Computed values

[HSEsol] scandium chromium aluminum oxide (ScCr2AlO6) (No. 146): calculated band gap = 4.37 eV
[TM] chromium gallium selenide (CrGaSe3) (No. 11), treated as non-magnetic (remark: doubtful: it includes the strain energy of another functional's geometry): energy relative to the FM-initialized state = 795.3 meV per Cr atom
[LDA] intermetallic Ca5Pt4 (No. 12) (remark: doubtful: the k-mesh, or the interpolation on it, may be too coarse): mean density of states in a window of roughly ±0.2 eV centred on EF = 0.275 states/eV per atom
[PBEsol] AlHf2N5TiW (No. 44), ε_[010] = +2%, uniaxial: mean density of states in a window of roughly ±0.2 eV centred on EF = 0.384 states/eV per atom, energy relative to the unstrained structure = 6.751 meV per atom, uniaxial stress σ (positive in tension) = 10.21 GPa
[PBEsol] Y3FeSn (Pm-3m): formation energy per atom = -0.20 eV per atom
[PBEsol] intermetallic Mn2Ir4GaAl (No. 123): mean density of states in a window of roughly ±0.2 eV centred on EF = 0.614 states/eV per atom, electron spin polarization in an energy window around EF = 95.68 %, maximum local spin moment = 3.405 Bohr magnetons, M_orb for the most magnetic atomic species = 0.098 Bohr magnetons, isotropic shear modulus μ (Hill approximation) = 103.1 GPa, polycrystalline Young's modulus (Hill) = 272.5 GPa
[r2SCAN] intermetallic SrCaIrRh3 (No. 160): lattice constant a = 5.423 Å, c = 12.99 Å, mass density = 9.464 g/cm^3, nearest-neighbor distance averaged over all atoms = 2.820 Å, smallest first-neighbour distance of calcium = 3.108 Å, longest Ca–neighbour distance in the first coordination sphere = 3.306 Å
[PBEsol] intermetallic YScZnIn (No. 216): mean density of states in a window of roughly ±0.4 eV centred on EF = 0.695 states/eV per atom
[PBEsol+DMFT] intermetallic TiMnFePt (No. 47), ε_[001] = -1.2%, uniaxial: largest long-lived d-shell local moment in the paramagnetic state = 3.057 Bohr magnetons, maximum short-time (τ = 0) d-shell moment = 3.331 Bohr magnetons
[HSE12] AlAsInSb (No. 123): atomic volume = 22.9 Å^3/atom
[PBEsol] Sr4Al5Sn (Amm2), on the lattice of Sr4Al5Ga: mean density of states in a window of roughly ±0.2 eV centred on EF = 0.575 states/eV per atom, isotropic shear modulus μ (Hill approximation) = 25.02 GPa, polycrystalline Young's modulus (Hill) = 62.51 GPa, isotropic Poisson ratio (VRH) = 0.249, longitudinal acoustic velocity (polycrystalline average) = 4.651 km/s, speed of sound (shear waves, polycrystal) = 2.688 km/s
[LDA] Tl2Ni3Se4 (Fmmm) (remark: doubtful: the gap is so narrow that the bands may be crossed or inverted): calculated direct gap Eg,dir = 0.049 eV
[GAM] MnRhAsO (Pmmn), spins up-down-up-down: mean density of states in a window of roughly ±0.4 eV centred on EF = 0.227 states/eV per atom, maximum local spin moment = 4.331 Bohr magnetons, ΔE vs. the calculation with initially parallel spins = -18.35 meV per Mn atom
[PET-OMAD-S (machine-learned potential)] S2Sb (No. 12), initially C2/m (remark: doubtful: it includes the strain energy of another functional's geometry): formation energy per atom = -0.24 eV per atom
[HSE06] lead hafnium zirconium oxide (Pb2Hf2ZrO8) (No. 12), under an applied pressure of 20 GPa: calculated direct gap Eg,dir = 4.216 eV, median optical excitation energy = 8.862 eV
[HSE06] barium iridium scandium oxide (Ba2IrScO6) (No. 139): maximum local spin moment = 1.215 Bohr magnetons
[PBEsol] Cl2OPu2S (No. 115) (remark: doubtful): mean density of states in a window of roughly ±0.2 eV centred on EF = 1.646 states/eV per atom, electron spin polarization in an energy window around EF = 100 %
[sX-LDA] C26H8F4N4S2 (No. 14): calculated direct gap Eg,dir = 0.472 eV
[PBEsol] intermetallic Ag7Cu3 (No. 12): formation energy per atom = 0.05 eV per atom
[HSE06] MnS4SiTl2 (No. 121), with the lattice vectors of Tl2MnSiSe4: average electron effective mass = 0.34 mₑ
[PBEsol] AsBiK6 (No. 187), -1% equibiaxial strain in (10-10): energy relative to the unstrained structure = 0.654 meV per atom, ⟨σ∥⟩ (tension positive) = -0.251 GPa
[evGW0@PBEsol] C2Cl4N3P (No. 63): calculated band gap = 6.34 eV
[optPBE-vdW] HfS5TeZr2 (No. 1), -1% equibiaxial strain in (001) (remark: doubtful): average electron effective mass = 0.56 mₑ
[PBEsol] intermetallic AgAuAl (No. 38): formation energy per atom = -0.25 eV per atom